| Formula | Symmetry | System | experimental value | Functional | Calculated direct gap Eg^dir [eV] |
|---|---|---|---|---|---|
| chromium(II) fluoride (CrF2) | P21/c, No. 14 | - | - | DFT (r2SCAN) | 1.55 |
| defect chalcopyrite HgIn2Te4 | I-4, No. 82 | at the r2SCAN+rVV10 geometry | band gap 0.86 eV (defect chalcopyrite, 298 K, structure assignment uncertain) | G₀W₀@HSE06 | 1.57 |